Compound & Symmetry & Case & Method & Remark & Result \\
\hline
TaZrBa$_{2}$O$_{6}$ & Fm$\bar{3}$m, cubic & - & DFT (r2SCAN) & - & lattice constant a 8.297 Å; density 7.474 g/cm³; mean distance to the nearest neighbour 2.216 Å; mean distance from Ba to its 12 nearest neighbours 2.934 Å \\
RhCaSiN(100) surface & P4/nmm, tetragonal & 3.9-Å-thick slab & HISS+SOC & - & theoretical smallest direct gap 0.719 eV \\
B27 titanium monosilicide & - & Ag substituting for Ti, 1/16 substitution & r2SCAN+SOC & - & density of states within about 0.4 eV of the Fermi level 0.431 states/eV per atom \\
Ta$_{3}$TiZrSi$_{4}$ & P2$_{1}$, monoclinic & - & MACE-MPA-0 (machine-learned potential) & - & volume 16.4 Å³/atom \\
double perovskite La$_{2}$MgGeO$_{6}$ & - & Pb substituting for Mg, 1/4 substitution & hybrid DFT (HSE06) & - & lattice constant a 5.646 Å; lattice constant c 13.43 Å; mean distance from the doped site to its 6 nearest neighbours 2.345 Å; change in volume per atom 5.886 % \\
ZnPtSr(11$\bar{2}$0) surface & P$\bar{6}$m2, hexagonal & 8.6-Å-thick slab & DFT (PBEsol) & - & surface energy 0.96 J/m2 \\
InAg$_{4}$Y$_{3}$S$_{8}$ & C2/m, monoclinic & Hg substituting for Ag (site 1 of 3), 1/8 substitution & r2SCAN0 & doubtful & net spin moment of the cell 0.000 μB; largest spin moment on one atom 0.000 μB \\
NbCuSn & Pnma & (010) surface, 5.8 Å film & hybrid DFT (HSE06) & - & work function 4.65 eV \\
MnPbBr$_{4}$ & P2/m, monoclinic & two-dimensional structure, 1L & r2SCAN+D3(BJ) & - & formation energy -1.26 eV/atom \\
Zn$_{2}$BeTeSe$_{2}$ & Cm, monoclinic & - & PBEsol+U & doubtful: it includes the strain energy of another functional's geometry & energy of mixing from BeZn2Te3 and BeZn2Se3 in the P3m1 structure 17.21 meV/atom \\
GaTi$_{4}$C$_{2}$S & P$\bar{6}$m2, hexagonal & Ge substituting for Ga, 1/4 substitution & PET-OMat-S (machine-learned potential) & - & substitution energy -0.37 eV \\
L21 GaMnCo$_{2}$ & - & Mo substituting for Co, 1/16 substitution & SOGGA & doubtful: it includes the strain energy of another functional's geometry & substitution energy 1.28 eV \\
Ru$_{2}$MoZr$_{3}$Si$_{3}$ & Cm, monoclinic & Ta substituting for Zr (site 1 of 2), 1/9 substitution & HSEsol & - & density of states within about 0.4 eV of the Fermi level 0.256 states/eV per atom \\
BiSc$_{4}$S$_{2}$ & P2$_{1}$/m, monoclinic & neutral vacancy on the Sc sublattice (4-fold site), supercell of 28 atoms & DFT (PBEsol) & - & density of states within about 0.4 eV of the Fermi level 0.619 states/eV per atom \\
Mn$_{5}$Ta$_{4}$Ti & P4/mmm, tetragonal & - & PET-OMat-S (machine-learned potential) & - & lowest optical phonon at the zone centre (negative if imaginary) 48.63 cm⁻¹ \\
AgZnInSe3 & Cm & (010) surface, 6.2 Å film & BEEF-vdW & - & ionization potential 5.74 eV \\